First-principles data

With PBEsol ΔSCF on r²SCAN+rVV10 geometries, we obtain for a surface Ni atom (bonded to 5 Si, and to 2 C of the adsorbate; 0.1 Å above the adsorbate-free surface's top heavy atom) beside reacted Pt(MeCp)Me3 (split into C2H6Pt (on Ni and Si), C6H7 (on Ni and Si) and CH3 (on Si)) on NiSi(010) (clean surface, Pnma indexing, b = shortest axis) (coverage 0.89 per nm²) (remark: its lab check passed, but had no case like this; the thin slab distorts; the surface is metastable, as it has a lower form; its calibration, in a metal, may not carry over; other products may be lower) a core-level Ni 2p3/2 binding energy (from the Fermi level, calibrated to one measured line) of 852.83 eV.